First-principles data

## CsHBr2 (C2/m, no. 12)
r²SCAN results
density: 3.72 g/cm³
cohesive energy: 2.58 eV/atom

## V4CuAsN2 (P-6m2)
PBE results
density: 6.63 g/cm³
energy above competing phases: 169 meV/atom
cohesive energy: 5.44 eV/atom
states at Fermi level: 0.75 per eV per atom

## Na2Si2Se5 (Cmcm, no. 63)
r2SCAN+rVV10 results
density: 3.49 g/cm³
energy above competing phases: -9 meV/atom
cohesive energy: 3.67 eV/atom
experiment: Na2Si2Se5 (phase not stated): density = 3.47 g/cm³ (orthorhombic, experimental density)

## Li2BaGeO4 (P3121)
r²SCAN results
density: 4.57 g/cm³
energy above competing phases: 5 meV/atom
cohesive energy: 4.95 eV/atom